First-principles data

We ran DFT (r2SCAN) on a (001) slab of FeMoSi2 (film thickness ~9 Å, plane indexed on the ordered lattice) and found that its net magnetic moment μ is 0.66 μB/atom. When the (11-20) CdZn2SeTe2 surface (P3m1) (4.3-Å-thick slab) is calculated with hybrid DFT (HSE06), the E_vac − E_VBM is 6.05 eV. When the (100) Ag2HgSiTe4 surface (I-42m) (9.3-Å-thick slab) is calculated with DFT (LDA), the mean nearest-neighbour distance is 2.580 Å, the vertical distance between the film's topmost and bottommost nuclei is 9.490 Å and the shortest interatomic distance is 2.456 Å. When YMnAl (P4/nmm) is calculated with DFT-PBEsol, the density of states N(E) averaged over approximately EF ± 0.2 eV is 0.885 states/eV per atom, the spin polarization around the Fermi energy is -39.43 % and the maximum site-projected spin moment is 2.330 μ_B. When MgSnPb3Se3Te2 (Cm) is calculated with DFT-PBE, the average distance from Pb to its 6 nearest neighbors is 3.167 Å and the average distance from Sn to its 6 nearest neighbors is 3.154 Å. When Au6CdZrSe4S2 (P1) is calculated with DFT-PBEsol, the density ρ is 8.927 g/cm³, the mean nearest-neighbour distance is 2.459 Å, the cell length a is 7.574 Å, the unit cell dimension b is 7.694 Å, the lattice constant c is 7.774 Å and the average distance from Se to its 3 nearest neighbors is 2.551 Å. When the (100) surface of In2GaNAs2 (Imm2) (5.9 Å film) is calculated with DFT (r2SCAN), the E_vac − E_VBM is 5.10 eV. When Mg substituting for Li in NaLiTaNbO6 (R3) (1 in 4) is calculated with DFT-PBEsol (remark: doubtful), the net spin magnetization integrated over the cell is 0.246 μ_B and the maximum site-projected spin moment is 0.044 μ_B. When substitutional In on the Au site (next to 8 Au and 4 Pt) in PtAu (P4/mmm) (1/12 substitution) is calculated with DFT-PBEsol (remark: doubtful), the ΔE_sub is -1.02 eV. When TiSi5C6 (P3m1) is calculated with hybrid DFT (HSE06), the theoretical largest spacing between adjacent energy levels near the Fermi level is 1.811 eV and the theoretical HOMO-LUMO energy gap ΔEHL is 1.811 eV. We ran TPSS on a neutral Si-on-Pt antisite in ZrPtSi (Pnma) (24-atom cell, from the pure elements) (remark: doubtful: it includes the strain energy of another functional's geometry) and found that its energy of formation is 2.10 eV. We ran WC on the (010) TaWMo surface (Amm2) (6.8-Å-thick slab) (remark: doubtful) and found that its density of states N(E) averaged over approximately EF ± 0.2 eV is 0.999 states/eV per atom.